Calculated properties

[r2SCAN meta-GGA] La₂Fe₂Se₅ [Cmc2₁]: mass per unit volume = 6.17 g/cc, E_hull (compound itself excluded from the hull) = 40 meV atom⁻¹, energy of cohesion = 4.76 eV atom⁻¹
[r2SCAN meta-GGA] SrNb₄O₁₀ [P1]: cell volume per atom = 12.7 A^3/atom
[r2SCAN meta-GGA] La2ZnSb4 [P-4m2]: formation enthalpy = -0.94 eV atom⁻¹
[r2SCAN meta-GGA] Heusler Rh₂MnGe: bulk elastic modulus = 208 GPa
[r2SCAN meta-GGA] columbite-type MgV2O6 [Pbcn]: formation enthalpy = -2.65 eV atom⁻¹ [experiment: MgV2O6 (C2/m): formation enthalpy -2202 kJ/mol (298 K)]
[HSE06 hybrid DFT] Mo₂SbAs₃O₁₂ [Pm]: calculated electronic band gap = 3.12 eV
[r²SCAN+rVV10] Co₂ZnSn [Fm3̄m]: mass per unit volume = 9.57 g/cc, E_hull (compound itself excluded from the hull) = 87 meV atom⁻¹, energy of cohesion = 3.72 eV atom⁻¹, DOS(EF) = 0.39 per eV per atom
[r²SCAN+rVV10] stannite Ag₂ZnSnS₄: lattice thermal conductivity κa at 300 K from r2SCAN BTE calculations = 1.41 W m-1 K-1, b-axis lattice thermal conductivity at 300 K from the Boltzmann transport equation with r2SCAN = 1.41 W m-1 K-1, lattice thermal conductivity κL in the c direction at 300 K from the phonon BTE with the r2SCAN functional = 0.66 W m-1 K-1, r2SCAN BTE mean free path Λ50 at 50% thermal conductivity accumulation at 300 K = 5.8 nm, κL (avg., isotopically pure, 300 K, r2SCAN-BTE) = 1.17 W m-1 K-1, four-phonon scattering rate of heat-carrying phonons normalized to their total rate at 300 K (Boltzmann equation, r2SCAN functional) = 32.3 %
[r²SCAN+U+rVV10, without spin-orbit coupling, at 300 K] BaTiF₆ [R3̄m]: conduction-band density of states effective mass = 13.27 m₀, valence-band DOS effective mass = 3.82 m₀
[r2SCAN meta-GGA] NaNbO₂ [P6₃/mmc], (101̄0) surface plane: surface energy γ = 1.62 J m-2
[r2SCAN meta-GGA] La₂ThSe₅ [Pnma]: κL along the highest-κ direction at 300 K (r2SCAN, BTE) = 1.74 W m-1 K-1
[r²SCAN+rVV10] K2GeAs2 [Ibam]: magnetic moment per atom = 0.00 Bohr magnetons per atom
[BSE on r²SCAN] ordered Ga₀.₅Al₀.₅N [Pna2₁], element: N, site: N2: BSE core-exciton binding energy of the first N K-edge peak = -1.2 eV, N K-edge linear dichroism = 1.55 Mb
[r²SCAN+rVV10] K2SbAs [P21/c]: calculated electronic band gap = 0.91 eV
[HSE06 hybrid DFT] CuBC₄N₄ [P4̄3m]: calculated Eg (direct) = 4.95 eV, mass per unit volume = 1.84 g/cc, E_hull (compound itself excluded from the hull) = 510 meV atom⁻¹ [experiment: density 1.94 g/cm³ (experimental density, not X-ray)]
[rev-vdW-DF2] Pb₂Pr₄I₃ [P3̄m1]: cell volume per atom = 36.5 A^3/atom
[Boltzmann equation in the hybrid HSE06] CuGa₂AsTe₂ [I4̄m2]: coherence fraction κC/κL at 300 K (HSE06, BTE) = 0.54 %, HSE06 Boltzmann-transport lattice thermal conductivity anisotropy (highest/lowest direction) at 300 K = 1.83, smallest principal value of the lattice thermal conductivity tensor at 300 K (HSE06) = 7.55 W m-1 K-1, mean frequency-normalised phonon linewidth at 300 K from HSE06 Boltzmann transport = 0.76 %, average lattice thermal conductivity at 300 K from the Boltzmann transport equation (HSE06) = 11.70 W m-1 K-1
[r2SCAN meta-GGA] EuIr2P2 [P3221]: formation enthalpy = -1.09 eV atom⁻¹
[r²SCAN+rVV10] Ag2CdZn3Ga2S8 [P-4], temperature: 300: κL along the highest-κ direction at 300 K (r2SCAN, BTE) = 3.36 W m-1 K-1, κL (avg., isotopically pure, 300 K, r2SCAN-BTE) = 3.08 W m-1 K-1, four-phonon scattering rate of heat-carrying phonons normalized to their total rate at 300 K (Boltzmann equation, r2SCAN functional) = 21.9 %, r2SCAN BTE mean free path Λ50 at 50% thermal conductivity accumulation at 300 K = 78.4 nm, lattice thermal conductivity κa at 300 K from r2SCAN BTE calculations = 3.36 W m-1 K-1, b-axis lattice thermal conductivity at 300 K from the Boltzmann transport equation with r2SCAN = 3.36 W m-1 K-1
[r²SCAN, for the best-conducting or the mean polarisation] TaNb2VTe8 [R3m]: photon energy at which the interband ε2 reaches 1 for the best-conducting or the mean polarization = 0.50 eV
[HSE06 hybrid DFT] Na₃Ca₂Cl₇ [Cmc2₁]: calculated electronic band gap = 6.59 eV
[r²SCAN+rVV10] Bi₄SnTe₇ [P3̄m1]: κL along the highest-κ direction at 300 K (r2SCAN, BTE) = 1.64 W m-1 K-1
[r2SCAN meta-GGA] LiTa3B8 [P6/mmm]: shear modulus = 145.2 GPa, E = 351 GPa
[r2SCAN meta-GGA] Sc₄In₂O₉ [P3̄c1]: mass per unit volume = 5.09 g/cc, E_hull (compound itself excluded from the hull) = 39 meV atom⁻¹, energy of cohesion = 6.25 eV atom⁻¹